First-principles data

[r²SCAN (VASP)] GaAs (#216), Se_As at the (111) extrinsic stacking fault, charge state +1, relative to its bulk site on the lower-energy side of the polar fault (remark: not checked against measurements; uncertain by about 0.005 eV from the potential step across the fault): relative energy of the site with local cubic stacking 1.2 Å from the fault midplane on the cation-face side = -0.004 eV, segregation energy E_seg (negative if favourable) in locally hexagonal stacking, 2.0 Å from the fault centre on the anion-face side = -0.024 eV, E_site at d = 4.5 Å from the fault center (cation-face side, hexagonal layer) = -0.024 eV, site energy at 5.3 Å from the fault center toward the anion face (cubic stacking) = -0.004 eV, site energy at 8.6 Å from the fault center toward the anion face (cubic stacking) = 0.003 eV